DFT results

Calculations on the N_O substitutional defect near the Al₂O₃/Al₀.₂₅Ga₀.₇₅N(0001) interface (2.8 Å deep in a-Al₂O₃ on Ga-face Al₀.₂₅Ga₀.₇₅N (0001), interface 1, 4 Al neighbours) with DFT (r2SCAN) (remark: one site in one model; shallow levels aren't counted; includes a wider rearrangement of the stack; its depth differs with its charge) yield a stable charge with the Fermi level at the VBM of Al0.25Ga0.75N of 2 e and a stable charge with the Fermi level at the CBM of Al0.25Ga0.75N of -1 e.